When random substitution of aluminum by nickel in Ni3Al (Pm-3m, no. 221) (defect concentration 12% on the Al sublattice, 2.9 per 100 sites overall, FM starting configuration) is calculated with r²SCAN on PBEsol geometries (remark: any ferromagnetism of this host is weak, and may not be real; this functional tends to overestimate metals' moments), the magnetic moment magnitude averaged over atoms is 0.31 μ_B and the maximum absolute atomic magnetic moment is 0.88 μ_B.

We ran r²SCAN+rVV10 on the etch step (*O)SiF3 + HF(g) + H2O(g) → *OH + H2O(g) + SiF4(g) (HF breaking the last Si-O back bond, with H2O as the proton's relay) on α-cristobalite SiO2(101) with 4.9 single silanols per nm² (1.63 nm² cell) and found that its outward surface dipole change per cell from before to after the step, with any gas-phase product removed is 0.12 e Å.

When the reaction WCl5 → WCl4* + Cl* (dissociative adsorption) on bare Ta(110) (1.23 nm² cell) is calculated with r²SCAN+rVV10, the ZPE contribution to the adsorption energy of the precursor state before reaction is 0.02 eV.

When Si on Hf's site next to Si on Hf's site in HfZrO4 (Pc) (polar orthorhombic phase, Hf and Zr in alternate (001) planes, charge +1, spin 1/2, about C1 symmetry, nucleus: O with 1 Si at 1.65 Å and 2 Zr at 2.18 to 2.34 Å, 2.56 Å from the atom with the most spin) is calculated with HSE06 (remark: a lower, rearranged state exists), the p contribution to the site's PAW-sphere spin magnetisation is 0.046 electrons.

When a nickel substitutional on titanium in rutile TiO2 (net spin moment: 0 μB for charge 0, 1 μB for charge -1) is calculated with r2SCAN (remark: the same atoms are lower as another defect; the spin is unsure; a lower electronic state was found; depends on the cell's size; such values missed their lab check), the photoluminescence linewidth at 0 K for recombination of a conduction-band electron with the defect in charge state 0 is 0.48 eV.

We ran PBEsol on polar orthorhombic (Pca21) Hf0.5Zr0.5O2 with Sr on 3.12% of the cation sites and compensating vacancies on 1.56% of the O sites ((111) film at +3% biaxial strain, one quasi-random Zr16Hf15SrO63 cell, uniform polarization reversal with oxygen crossing the cation planes, through Pbcm) (remark: not checked against measurements) and found that its ferroelectric switching energy barrier is 158.2 meV per formula unit, its reaction energy of polarization switching, E_final − E_initial, without dopant rearrangement is -2.4 meV per formula unit and its spontaneous polarization P_s (half the switched charge along c) is 73.0 μC/cm².

We ran r²SCAN + one-dimensional multiphonon theory with HSE06 coupling on a silicon substitutional on hafnium paired with a niobium substitutional on hafnium in monoclinic HfO2 (P2_1/c, no. 14) (spin state with total moment 1 μB for defect charge 0 and 2 μB for defect charge -1, metastable form of the defect at charge 0) (remark: from an extrapolated curve; such values missed their lab check badly, and real capture can be far faster) and found that its direct MPE electron capture cross section at room temperature (initial charge 0) is 1.8e-15 cm².

We ran RPBE on Ru solute diffusion along the fcc-Ir Σ7 (321)/[-111] symmetric tilt GB (remark: the same calculation in r2SCAN missed its lab check) and found that its migration energy of the substitutional ruthenium–iridium vacancy complex along [-111] is 1.36 eV and its migration energy of the substitutional ruthenium–iridium vacancy complex along [1-45] is 1.39 eV.

We ran r²SCAN-D4/SMD//B3LYP-D4 on the aqueous-phase oxidation of SiHF2-SiH3 (a model cluster for silicon) by HO2⁻ at the Si-Si bond (3 further explicit waters, etchant at 1 mol/L, a second alternative to the lowest path found, multistep oxidation) (remark: this method missed its lab check; rough, as a constrained structure stands in for a saddle) and found that its Gibbs energy of activation at 25 °C taken as the largest increase from the reactants or any preceding minimum is 18.5 kJ mol⁻¹.

We ran rev-vdW-DF2 with HSE06 band edges on a cadmium substitutional on germanium in cristobalite-like GeSe2 (I-42d, no. 122) (using elemental reference phases for the atomic chemical potentials) (remark: not checked against measurements) and found that its formation energy (E_F = E_g/2) is 0.85 eV and its favoured charge state with the Fermi energy at the middle of the band gap is -1 e.

When the gas-phase abstraction Ru(CH2CHCH2)2(cod) + CH3 → Ru(cyclo[CH2CH2CHCHCH2CHCHCH])(CH2CHCH2)2 + CH4 (cod: 1,5-cyclooctadiene) is calculated with PBE0-D3(BJ)//ωB97X-D3(BJ) (remark: the same calculation in ωB97M-V missed its lab check on transition metals' reaction enthalpies), the enthalpy change from reactants to products at 298 K is -35.6 kJ mol⁻¹.

When the reaction Cu(Me-amd)* → Cu(CH3NC(CH3)NCH2)* + H* on Al-terminated θ-CuAl2(001) precovered with 16.4 H per nm² (1.46 nm² cell, Me-amd: N,N'-dimethylacetamidinate) is calculated with harmonic transition-state theory on RPBE//rev-vdW-DF2 (remark: the barrier may be too high, as the path starts above the reactants' lowest state; the surface itself rearranges; the layer rearranges into a higher form than its reference, and a lower one may exist; the search may have missed a lower arrangement of the layer; may include a further rebuilding of the surface; may be too fast, as any rise to the separated fragments isn't counted), the common logarithm of the reaction probability per surface collision from the gas phase at 300 °C, layer blocking not included is -3.8.